- Ge, doped with 10^19.75 cm⁻³ Ga, grown at 900 °C: HSE (25% exact exchange in Si, 33% in Ge) defect energies in mass action (remark: in holes, at the solubility limit) common logarithm of the doping limit per cubic centimetre 20.72
- GaSb grown in a hydrogen ambient (10^−2 bar, 625 °C, anion share 1) with Be at a doping level of 10^19.35 cm⁻³ and given a post-growth anneal at 450 °C: VASP (PBEsol) (remark: in holes, at the solubility limit) common logarithm of the doping limit per cubic centimetre 20.50